[r²SCANh] rhombohedral CsGeCl3 (R3m): theoretical min. direct gap = 3.01 eV
[PBE0] BaNiF4 (barium nickel fluoride) (No. 36): theoretical min. direct gap = 7.04 eV